CH₃OH(a) → CH₂OH(a) + H(a) on Ru(0001) precovered with 1.3 1,5-COD/nm², 1.59 nm² cell, cod: 1,5-cyclooctadiene / rev-vdW-DF2 (remark: this method missed its lab check on clean surfaces' barriers; any barrier to entering the layer is left out) / E_TS − E(gas-phase reactant): 0.15 eV
decomposition of surface-bound HCOOH to surface-bound HCOO and H on Mo(110) with 2.7 coadsorbed CH₂CHCH₂ per nm², 1.12 nm² surface supercell / r2SCAN+rVV10//rev-vdW-DF2 (remark: the same calculation in rev-vdW-DF2 missed its lab check on clean surfaces' barriers; any barrier to entering the layer is left out; further bonds break past the saddle) / E_TS − E(gas-phase reactant): -1.33 eV
reaction Ir(CH2CHCHCH2)(Cp)* → Ir(cyclo[CCHCHCHCH])(CH2CHCHCH2)* + H* on Ir(211) precovered with 7.7 NH per nm², 1.82 nm² surface supercell / r2SCAN+rVV10//rev-vdW-DF2 (remark: the same calculation in rev-vdW-DF2 missed its lab check on clean surfaces' barriers; any barrier to entering the layer is left out) / E_TS − E(gas-phase reactant): -1.29 eV
the reaction (CH3)2NNH2* → CH3N(CH2)NH2* + H* on Rh(111) precovered with 1.3 hfac per nm², 1.57 nm² cell, hfac: hexafluoroacetylacetonate / RPBE//rev-vdW-DF2 (remark: any barrier to entering the layer is left out) / E_TS − E(gas-phase reactant): 0.16 eV
reaction Ti(CH₃)Cl₃* → TiCl₃* + CH₃* on Si-terminated C54-TiSi₂(111) precovered with 5.9 I per nm², 1.36 nm² surface supercell / r2SCAN+rVV10//rev-vdW-DF2 (remark: the same calculation in rev-vdW-DF2 missed its lab check on clean surfaces' barriers; the layer has a lower arrangement that the search missed; any barrier to entering the layer is left out; only an estimate, as no saddle converged) / E_TS − E(gas-phase reactant): 0.02 eV
reaction CoCp(CO)2* → CoCp(CO)* + CO* on Si-terminated CoSi2(111) precovered with 6.1 I per nm², 1.49 nm² surface supercell / RPBE//rev-vdW-DF2 (remark: the layer rearranges into a higher form than its reference, and a lower one may exist; the search may have missed a lower arrangement of the layer) / E_TS − E(gas-phase reactant): 3.86 eV
reaction Hf(N(CH3)2)4* → Hf(N(CH3)2)3* + N(CH3)2* on Si-terminated HfSi(210) (axes b < c < a) / RPBE//rev-vdW-DF2 / E_TS − E(gas-phase reactant): 0.45 eV
reaction Si3H8* → SiH3SiHSiH3* + H* on Si-terminated MnP-type RhSi(011) (axes b < a < c) precovered with 4.4 PF3 per nm², 1.58 nm² surface supercell / optB88-vdW//rev-vdW-DF2 (remark: the same calculation in rev-vdW-DF2 missed its lab check on clean surfaces' barriers) / E_TS − E(gas-phase reactant): 0.04 eV
the reaction Ni(iPr-amd)2* → Ni(iPr-amd)* + iPr-amd* on Al-terminated NiAl(100), iPr-amd: N,N'-diisopropylacetamidinate / rev-vdW-DF2 (remark: this method missed its lab check; the path may rise further; only an estimate, as no saddle converged) / E_TS − E(gas-phase reactant): -0.76 eV
SiCl₄* → SiCl₃* + Cl* step on PtSi(011) with Si termination, axes b < a < c, and 17.7 Pt per nm² preadsorbed, 1.58 nm² surface supercell / RPBE//rev-vdW-DF2 (remark: the saddle is mainly another motion than the bond's breaking) / E_TS − E(gas-phase reactant): 0.69 eV
reaction RuO₄* → RuO₃* + O* on Ru/Si-terminated CsCl-type RuSi(110) with 16.5 Ru per nm² preadsorbed, 0.97 nm² surface supercell / r2SCAN+rVV10//rev-vdW-DF2 (remark: the same calculation in rev-vdW-DF2 missed its lab check on clean surfaces' barriers; the surface itself rearranges; the program warned about an electronic state) / E_TS − E(gas-phase reactant): -7.67 eV / change in transition-state energy from the clean surface, with both energies relative to the gas: -3.12 eV
SiH₂I₂(ads) → SiH₂I(ads) + I(ads) on WSi₂(112) (tetragonal, Si termination, Br precoverage 6.4 nm⁻²), 1.24 nm² surface supercell / optB88-vdW//rev-vdW-DF2 (remark: the same calculation in rev-vdW-DF2 missed its lab check on clean surfaces' barriers; the layer has a lower arrangement that the search missed; the surface itself rearranges; the layer rearranges into a higher form than its reference, and a lower one may exist) / E_TS − E(gas-phase reactant): 1.30 eV